Simulation summary

* WO3 (amorphous, OH: 4.1 nm⁻², W native oxide model) vs SiO2 (amorphous, OH: 4.1 nm⁻²), initial uptake of tricarbonyl(trimethylenemethane)ruthenium after the inhibitor trimethoxy(propyl)silane (100 Pa; a full layer wherever it stays), p_precursor = 10 Pa: transition-state theory on rev-vdW-DF2//r2SCAN+rVV10 (no better than guessing on published processes) (remark: this method missed its lab check on sticking probabilities; first steps on ideal surfaces, not a film's selectivity; one patch of a glass that a learned potential made; the reference surface relaxed to a lower form; the slab has a lower form; this approach missed its lab check on selectivity; uptake on oxidised W is rough) log10 of the uptake rate on oxidised W over that on SiO2 (150 °C) -10.3